1. HfCp(NMe2)3 adsorbed on Mo(110), with half a layer of O in threefold hollows (2×1), non-dissociative adsorption, θ = 0.89 nm⁻²: r2SCAN+rVV10 (remark: at best metastable, as a reacted form is lower in r2SCAN+rVV10) q_ads (Bader, net) 0.27 e, adsorbate-induced work-function shift, Δφ -1.44 eV